Calculated properties

| Formula | Space group | System | Functional | Isotropic ⁹Be hyperfine coupling a [MHz] | Axial ⁹Be hyperfine coupling b (A∥ = a + 2b) [MHz] | Quadrupole coupling eQVzz/h of ⁹Be [MHz] | Net spin on the atom (in its Voronoi cell) [electrons] |
|---|---|---|---|---|---|---|---|
| wurtzite AlN | P63mc | Be on Al's site next to Ge on Al's site, charge +1, spin 1/2, about C1 symmetry, nucleus: Be with 3 N at 1.70 to 1.77 Å, part of the defect, 2.56 Å from the atom with the most spin | r2SCAN on HSE06 geometries | 1.98 | -0.54 | 1.91 | 0.005 |
| C | Fd-3m | Be on C's site next to Mg on C's site, charge -1, spin 1/2, about Cs symmetry, nucleus: Be with 6 C at 1.62 to 1.92 Å and 1 Mg at 1.91 Å, part of the defect, 3.43 Å from the atom with the most spin | PBEsol on HSE06 geometries | 0.50 | -0.12 | 2.10 | 0.004 |